DFT results

amorphous SiO2 with 4.1 OH per nm², HfCl4 adsorbed on a full inhibitor layer of CF3COOH (bound by CF3COOH + OH* → C2O2F3* + H2O; 3.4 per nm²), less one molecule per cell,, 1.45 nm² cell / transition-state theory on HSE06-D3(BJ)//r2SCAN+rVV10 (remark: not checked against measurements; one patch of a glass that a learned potential made; the slab has a lower form; with estimated vibrations) / Arrhenius activation energy of molecular desorption (250 °C): 0.91 eV / log10 of the rate constant of molecular desorption in s⁻¹ (150 °C): 6.9 / log10 of the rate constant of molecular desorption in s⁻¹ (250 °C): 9.0 / log10 of the rate constant of molecular desorption in s⁻¹ (350 °C): 10.4
a-Si3N4 slab terminated by NH2 (4.3 nm⁻²) and NH (4.3 nm⁻²), tris(cyclopentadienyl)lanthanum adsorbed, 1.16 nm² periodic slab model / transition-state theory on optB88-vdW//r2SCAN+rVV10 (remark: not checked against measurements; one patch of a glass that a learned potential made; the slab has a lower form) / Arrhenius activation energy of molecular desorption (250 °C): 1.62 eV / log10 of the rate constant of molecular desorption in s⁻¹ (150 °C): -0.6 / log10 of the rate constant of molecular desorption in s⁻¹ (250 °C): 3.2 / log10 of the rate constant of molecular desorption in s⁻¹ (350 °C): 5.7 / log10 of the rate constant of molecular desorption in s⁻¹ (450 °C): 7.4
clean Ru(0001) surface, tricarbonyl(trimethylenemethane)ruthenium adsorbed on a full inhibitor layer of N,N-dimethylaniline (bound by PhNMe2 → C8H10N* + ½ H2; 1.9 per nm²), 1.57 nm² periodic slab model / transition-state theory on r2SCAN+rVV10 (remark: not checked against measurements; with estimated vibrations) / Arrhenius activation energy of molecular desorption (250 °C): 0.50 eV / log10 of the prefactor of molecular desorption in s⁻¹ (250 °C): 17.6 / log10 of the rate constant of molecular desorption in s⁻¹ (150 °C): 11.6 / log10 of the rate constant of molecular desorption in s⁻¹ (250 °C): 12.8
clean W(110) surface, Hf(NO3)4 adsorbed on a full inhibitor layer of acetic acid (bound by AcOH → C2H3O2* + ½ H2; 7.4 per nm²), less one molecule per cell,, 1.48 nm² periodic slab model / transition-state theory on optB88-vdW//r2SCAN+rVV10 (remark: not checked against measurements; the adsorbed precursor is ionized, so this holds only at about one per cell; with estimated vibrations) / Arrhenius activation energy of molecular desorption (250 °C): 1.16 eV / log10 of the rate constant of molecular desorption in s⁻¹ (150 °C): 3.9 / log10 of the rate constant of molecular desorption in s⁻¹ (250 °C): 6.5 / log10 of the rate constant of molecular desorption in s⁻¹ (350 °C): 8.3